First-principles data

Task: estimate the r²SCAN+rVV10 result for one CH4 molecule in Si4O5N2 glass (at one cell's bottleneck, in a ring of 8 Si, 3 N and 5 O atoms, centred 1.9 Å from the nearest atom of the undisturbed glass, closest contact H to O 2.10 Å, at the transition state) (remark: a learned potential made the glass).
Answer: 7th highest harmonic eigenfrequency of the guest with the glass immobilised 1350 1/cm, 8th highest harmonic eigenfrequency of the guest with the glass immobilised 1340 1/cm, 9th highest harmonic eigenfrequency of the guest with the glass immobilised 1300 1/cm, 10th highest harmonic eigenfrequency of the guest with the glass immobilised 560 1/cm, 11th highest harmonic eigenfrequency of the guest with the glass immobilised 440 1/cm and 12th highest harmonic eigenfrequency of the guest with the glass immobilised 400 1/cm